With Boltzmann equation in r2SCAN, we obtain for BeSiAsP [Cc, #9] a share of the lattice thermal conductivity that is tunnelling between modes at 300 K by the Boltzmann equation in r2SCAN of 0.09 %, a ratio of the best direction's lattice thermal conductivity to the worst's at 300 K by the Boltzmann equation in r2SCAN of 1.09, a lattice thermal conductivity in its worst direction at 300 K by the Boltzmann equation in r2SCAN of 73.33 W/(m K), a mean width of the phonons, as a share of their frequency, at 300 K by the Boltzmann equation in r2SCAN of 0.26 % and a mean lattice thermal conductivity at 300 K by the Boltzmann equation in r2SCAN of 76.13 W/(m K).

Calculations on CuIn3Sb2Te2 [P-4m2] with Boltzmann equation in r2SCAN+rVV10 yield a share of the lattice thermal conductivity that is tunnelling between modes at 300 K by the Boltzmann equation in r2SCAN of 1.07 %, a ratio of the best direction's lattice thermal conductivity to the worst's at 300 K by the Boltzmann equation in r2SCAN of 1.29, a lattice thermal conductivity in its worst direction at 300 K by the Boltzmann equation in r2SCAN of 5.83 W/(m K), a mean width of the phonons, as a share of their frequency, at 300 K by the Boltzmann equation in r2SCAN of 1.36 % and a mean lattice thermal conductivity in r2SCAN with dispersion forces at 300 K of 6.97 W/(m K).